First-principles data

[PBEsol on r²SCAN+rVV10 geometries] Ru(0001)/w-AlN(0001)/Ru(0001) junction in short circuit, 6 cation planes thick, hcp Ru strained to fit the film, abrupt single-domain model (remark: not checked against measurements; the film is so thin that its interfaces distort its middle; sensitive to the k-mesh): out-of-plane electric field in the film (negative if it opposes the polarization) = 1.5 MV/cm
[PBE0-D3(BJ)/SMD//B3LYP-D4] aqueous oxidation of the Ge-H bond of GeH(GeH3)2-H (a cluster model of germanium) by H2O2 with F⁻, 3 further explicit waters, etchant at 1 mol/L, its parts already together, one-step oxidation (remark: this method missed its lab check): Gibbs energy of the reactant complex relative to the separated reactants (25 °C) = 19.4 kJ/mol, Gibbs energy of the transition state relative to the separated reactants (Ge-O forms, H-O forms, Ge-H breaks, O-O breaks and H transfer, 25 °C) = 128.9 kJ/mol, Gibbs energy of the product complex relative to the separated reactants (25 °C) = -330.9 kJ/mol
[r2SCAN] m-phase HfO2 (P21/c) with a silicon content of 3.12% of all cations, stress-free, one quasi-random Hf31SiO64 cell (remark: not checked against measurements): energy relative to the polar Pca21 phase = -59.4 meV per formula unit
[r2SCAN] amorphous ternary oxide containing indium and zinc in a mole ratio of 1 to 5, O atom (bonded to 3 In and 1 Zn; 3.80 Å from the defect) at interstitial H (charge +1; as a hydroxyl; nearest metals Zn at 2.4 Å, Zn at 2.5 Å, Zn at 2.6 Å, Zn at 2.6 Å and Zn at 2.7 Å) (remark: such values missed their lab check; a learned potential made the glass; includes a lasting rearrangement of the glass; the sign means little, as η is near 1): quadrupole coupling C_Q of ¹⁷O = -2.51 MHz, field-gradient asymmetry η = 0.97